Ca4SrBaP4 (#12) by B3LYP (remark: doubtful: it includes the strain energy of another functional's geometry) → mixing enthalpy with respect to P-3m1 BaCa2P2 and P-3m1 SrCa2P2 5.998 meV atom⁻¹